DFT results

crystal & symmetry & method & theoretical minimum direct band gap [eV] \\
\hline
Cl6 Cu1 In1 K1 & C2 & r2SCAN+U+rVV10 & 1.65 \\